DFT results

Formula	Space group	Method	Remark	Enthalpy of mixing ΔH<sub>mix</sub> from the I222 end members KTlCu<sub>2</sub>Cl<sub>4</sub> and KTlCu<sub>2</sub>Br<sub>4</sub> [meV atom⁻¹]
Br<sub>2</sub>Cl<sub>2</sub>Cu<sub>2</sub>KTl	#5	SCAN	doubtful: it includes the strain energy of another functional's geometry	4.433